1. BaSc2(SeO3)4 [P-1]: r2SCAN total (electronic + ionic) dielectric constant 13.0